First-principles data

Formula & Space group & Functional & Net magnetic moment [μB per atom] \\
\hline
tetragonal Mo5Si3 & I4/mcm & HSE06 hybrid DFT & 0.00 \\
TiOBr & Pmmn & vdW-DF3-opt2 & 0.00 \\